a single Au adatom at an A step (with a square microfacet) of Ti(0001) was studied in transition-state theory on PBEsol (remark: the same calculation in r2SCAN+rVV10 missed its lab check on barriers; the prefactor is assumed, and may be tenfold off), where its step-down rate per path via exchange with a step-edge atom at 25 °C equals 3.5e+07 s⁻¹, its step-down rate per path via exchange with a step-edge atom at 100 °C equals 3e+08 s⁻¹, its step-down rate per path via exchange with a step-edge atom at 250 °C equals 3.5e+09 s⁻¹ and its step-down rate per path via exchange with a step-edge atom at 400 °C equals 1.4e+10 s⁻¹.

a single Nb atom adsorbed at the B step edge (triangular microfacet) of Pt(111) was studied in transition-state theory on PBEsol (remark: the same calculation in r2SCAN+rVV10 missed its lab check on barriers; the adatom is metastable, as it's lower once it enters or rearranges the surface; the prefactor is assumed, and may be tenfold off; only a scale, as the barrier is under 3 kT), where its step-down rate per path via exchange with a step-edge atom at 100 °C equals 2.7e+11 s⁻¹, its step-down rate per path via exchange with a step-edge atom at 250 °C equals 5.9e+11 s⁻¹ and its step-down rate per path via exchange with a step-edge atom at 400 °C equals 9e+11 s⁻¹.

an isolated Bi adatom at the A step of stepped Ag(111) (square microfacet) was studied in transition-state theory on PBEsol with r²SCAN+rVV10's prefactor (remark: the same calculation in r2SCAN+rVV10 missed its lab check on barriers; the prefactor is assumed, and may be tenfold off), where its step-down rate per path via exchange with a step-edge atom at 25 °C equals 1.4e+10 s⁻¹ and its step-down rate per path via exchange with a step-edge atom at 100 °C equals 3.5e+10 s⁻¹.

Within transition-state theory on PBEsol with r²SCAN+rVV10's prefactor, a single Mn atom adsorbed at the B step edge (triangular microfacet) of Au(111) (remark: the same calculation in r2SCAN+rVV10 missed its lab check on barriers; the adatom is metastable, as it's lower once it enters or rearranges the surface; the prefactor is assumed, and may be tenfold off; only a scale, as the barrier is under 3 kT) is found to have a step-down rate per path via exchange with a step-edge atom at 25 °C of 2.7e+11 s⁻¹, a step-down rate per path via exchange with a step-edge atom at 100 °C of 4.1e+11 s⁻¹, a step-down rate per path via exchange with a step-edge atom at 250 °C of 6.7e+11 s⁻¹ and a step-down rate per path via exchange with a step-edge atom at 400 °C of 8.9e+11 s⁻¹.